Computed values

Ca-substituted polar orthorhombic Hf0.5Zr0.5O2 with Ca on 3.12% of cation sites and 1.56% of the O sites vacant to compensate it, (111)-oriented film at 0% biaxial strain, single Zr16Hf15CaO63 special quasirandom structure, lowest unconstrained polarization-switching path found for 32 formula units | r2SCAN+rVV10 | V‡ per cation site: 33.55 Å³ | theoretical band-gap energy (at the transition state): 4.43 eV
decomposition of surface-bound Co(CH2CHCH2)(CO)3 to surface-bound Co(CH2CHCH2)(CO)2 and CO on silicon-terminated CoSi2(111) | r2SCAN+rVV10//rev-vdW-DF2 (remark: this method puts whole depositions too far uphill; an adsorbed state has a lower form, perhaps behind a barrier) | surface reaction energy ΔE, each adsorbate in its own cell: -2.16 eV